{"formula": "a Σ9(114) grain boundary in Cu with C in hole 1 and O in hole 2 and O in hole 3 and C for its roomy atom", "xc": "r2SCAN meta-GGA", "grain boundary expansion [Å]": 1.51, "specific resistance [fΩ m²]": 2.177}
{"formula": "a Σ11(332) grain boundary in W with P in hole 2 and N in hole 3", "xc": "r2SCAN meta-GGA", "grain boundary expansion [Å]": 0.917, "specific resistance [fΩ m²]": 2.035}
{"formula": "Σ13(510) grain boundary in copper with oxygen segregated to interstitial site 1", "xc": "r2SCAN meta-GGA", "grain boundary expansion [Å]": 0.483, "specific resistance [fΩ m²]": 0.489}